Calculated properties

crystal	space group	method	remark	highest magnetic moment on any atom [μ_B]	μ_0M_s [T]	magnitude of the spin polarisation of the Fermi-level density of states [%]	E(lowest non-FM order) − E(FM) [meV per magnetic atom]
As16 Hg7 W1	P1, No. 1	r2SCAN+rVV10	the magnetic order is undecided	0.61	0.00	0.00	-4